Computed values

crystal & space group & functional & result \\
\hline
Sr$_{2}$H$_{3}$I & P$\bar{3}$m1, no. 164 & r²SCAN+rVV10 & Wulff-averaged surface energy 0.51 J/m²; Wulff area ratio A$_{hkl}$/A$_{total}$ for the dominant form 64 %; flatness of the Wulff construction 1; elongation of the equilibrium crystal habit 1.07; sphericity (Wulff construction) 0.906; ΔE$_{f}$ (5 nm particle) -0.959 eV/atom \\
Sr4CaO5 & I4/m & hybrid DFT (HSE06) & theoretical minimum direct energy gap 4.98 eV; theoretical energy gap including spin-orbit interaction 4.86 eV \\
YCuGa2 & Cmmm & hybrid DFT (HSE06) & theoretical energy band gap 0.00 eV \\
TlCr$_{3}$S$_{5}$ & C2/m, no. 12 & r²SCAN+rVV10 & formation energy per atom -1.01 eV/atom \\